First-principles data

We ran optB88-vdW//rev-vdW-DF2 on NH3* → NH2* + H* on Mo(110) precovered with 5.3 Cl/nm² (supercell area of 1.12 nm²) (remark: not checked against measurements) and found that its surface reaction energy ΔE, each adsorbate in its own cell is -0.52 eV.
When H2O* → OH* + H* on acac-precovered Ru(10-15) (1.8 acac/nm²) (1.69 nm² cell, acac: acetylacetonate) is calculated with optB88-vdW//rev-vdW-DF2 (remark: not checked against measurements), the surface reaction energy ΔE, each adsorbate in its own cell is -0.47 eV.
We ran HSE06-D3(BJ)//r2SCAN+rVV10 on the reaction O-[C5H13O2Si]* + RuCp2 → O-Ru(C5H5)* + [C5H13O2Si]C5H5 (RuCp2 = bis(cyclopentadienyl)ruthenium) at a full inhibitor layer of trimethoxy(propyl)silane (bound by Si(nPr)(OMe)3 + H* → SiC5H13O2* + CH4O; 2.8 per nm²), less one molecule per cell, on amorphous SiO2 surface with an OH density of 4.1 nm⁻² (surface cell area 1.45 nm²) (remark: not checked against measurements; one patch of a glass that a learned potential made; the separated products may be too high; the slab has a lower form) and found that its reaction energy between isolated reactants and isolated products is 3.56 eV.